Calculations on a neutral La-site vacancy (VLa) in LaPt2Al3 (No. 191) (36 atoms per supercell) with r2SCAN yield a mean outward shift of the defect site's first shell of neighbours of -0.048 Å and a largest shift of a host atom of 0.206 Å.

With r2SCAN, we obtain for neutral antisite Nb on the Co sublattice (NbCo) in Sr2CoNbO6 (No. 225) (40 atoms per supercell) (remark: doubtful: the cells may be in different spin or electronic states, so their differences needn't come from the stated change) a mean outward shift of the defect site's first shell of neighbours of -0.002 Å and a largest shift of a host atom of 0.411 Å.

With r2SCAN, we obtain for a neutral Zn-site vacancy (VZn) (site 3 of 3) in Ca2Zn4InGa3 (No. 115) (30 atoms per supercell) a mean outward shift of the defect site's first shell of neighbours of -0.101 Å and a largest shift of a host atom of 0.335 Å.

Calculations on a neutral O-site vacancy (VO) in BaW4O12 (No. 229) (34 atoms per supercell) with r2SCAN yield a mean outward shift of the defect site's first shell of neighbours of 0.057 Å and a largest shift of a host atom of 0.071 Å.

Calculations on a neutral Si-on-Co antisite in LaIrCoSi2 (I-4m2) (25-atom cell) with r2SCAN yield a mean outward shift of the defect site's first shell of neighbours of 0.115 Å and a largest shift of a host atom of 0.116 Å.

Calculations on a neutral Cu-site vacancy (VCu) in BaCuN (No. 131) (24 atoms per supercell) with r2SCAN yield a mean outward shift of the defect site's first shell of neighbours of 0.100 Å and a largest shift of a host atom of 0.100 Å.

With r2SCAN, we obtain for neutral antisite Mg on the Pt sublattice (MgPt) in MgPtAl5 (No. 123) (28 atoms per supercell) a mean outward shift of the defect site's first shell of neighbours of 0.090 Å and a largest shift of a host atom of 0.090 Å.

With r2SCAN, we obtain for a neutral Ge-site vacancy (VGe) (site 2 of 6) in Ge11Si (No. 1) (36 atoms per supercell) a mean outward shift of the defect site's first shell of neighbours of -0.305 Å and a largest shift of a host atom of 0.390 Å.

Calculations on a neutral Ga vacancy in In5Ga2Sn4 (C2/m) (33-atom cell) with r2SCAN yield a mean outward shift of the defect site's first shell of neighbours of -0.132 Å and a largest shift of a host atom of 0.752 Å.

Calculations on a neutral N-site vacancy (v_{N}) (next to 6 Zr) in Zr2VCN2 (No. 156) (24 atoms per supercell) with r2SCAN (remark: doubtful) yield a mean outward shift of the defect site's first shell of neighbours of 0.032 Å and a largest shift of a host atom of 0.073 Å.

With PBEsol, we obtain for a neutral Pt-site vacancy (VPt) in Co4PtNi (No. 25) (36 atoms per supercell) a mean outward shift of the defect site's first shell of neighbours of -0.052 Å and a largest shift of a host atom of 0.077 Å.

With PBEsol, we obtain for neutral antisite Ge on the Si sublattice (GeSi) (site 2 of 5) in GeSi5 (No. 186) (48 atoms per supercell) a mean outward shift of the defect site's first shell of neighbours of 0.034 Å and a largest shift of a host atom of 0.044 Å.

With r2SCAN, we obtain for a neutral C-site vacancy (VC) (site 3 of 3) in TiTaNb2C3 (No. 160) (28 atoms per supercell) a mean outward shift of the defect site's first shell of neighbours of 0.073 Å and a largest shift of a host atom of 0.100 Å.

Calculations on neutral antisite Zn on the Cu sublattice (ZnCu) (next to 10 Cu and 2 Zn) in Cu7Zn (No. 225) (32 atoms per supercell) with r2SCAN yield a mean outward shift of the defect site's first shell of neighbours of 0.015 Å and a largest shift of a host atom of 0.041 Å.

With r2SCAN, we obtain for neutral antisite Ag on the Al sublattice (AgAl) (site 1 of 2) in TiAgAl2 (No. 119) (36 atoms per supercell) a mean outward shift of the defect site's first shell of neighbours of 0.026 Å and a largest shift of a host atom of 0.118 Å.

Calculations on neutral antisite S on the As sublattice (SAs) in AgCu2AsS4 (No. 121) (40 atoms per supercell) with r2SCAN yield a mean outward shift of the defect site's first shell of neighbours of 0.043 Å and a largest shift of a host atom of 0.104 Å.

With r2SCAN, we obtain for a neutral Sn-site vacancy (VSn) in ScZrSnC (No. 164) (32 atoms per supercell) a mean outward shift of the defect site's first shell of neighbours of 0.005 Å and a largest shift of a host atom of 0.058 Å.

With r2SCAN, we obtain for a neutral B-site vacancy (VB) in La3Rh9B2Ge (No. 164) (30 atoms per supercell) a mean outward shift of the defect site's first shell of neighbours of -0.130 Å and a largest shift of a host atom of 0.287 Å.

Calculations on neutral antisite Cr on the Fe sublattice (CrFe) in Cr2FeGaN (No. 123) (30 atoms per supercell) with r2SCAN (remark: doubtful: the cell may not be fully relaxed) yield a mean outward shift of the defect site's first shell of neighbours of 0.024 Å and a largest shift of a host atom of 0.203 Å.

Calculations on a neutral I vacancy in Ra2AsI (R-3m) (28-atom cell) with r2SCAN yield a mean outward shift of the defect site's first shell of neighbours of -0.019 Å and a largest shift of a host atom of 0.020 Å.

With r2SCAN, we obtain for neutral antisite Ni on the Zn sublattice (NiZn) (site 5 of 5) in Y2NiZn7 (No. 115) (30 atoms per supercell) a mean outward shift of the defect site's first shell of neighbours of -0.121 Å and a largest shift of a host atom of 0.198 Å.

With r2SCAN, we obtain for neutral antisite Ga on the As sublattice (GaAs) in Ga4NP2As (No. 115) (32 atoms per supercell) a mean outward shift of the defect site's first shell of neighbours of 0.026 Å and a largest shift of a host atom of 0.091 Å.

Calculations on a neutral Sc-site vacancy (VSc) (11-fold site) in Sc4Ir2Pt (No. 166) (28 atoms per supercell) with r2SCAN yield a mean outward shift of the defect site's first shell of neighbours of -0.069 Å and a largest shift of a host atom of 0.291 Å.

Calculations on a neutral La-site vacancy (VLa) in double perovskite MgLa2GeO6 (30 atoms per supercell) with r2SCAN yield a mean outward shift of the defect site's first shell of neighbours of 0.148 Å and a largest shift of a host atom of 0.151 Å.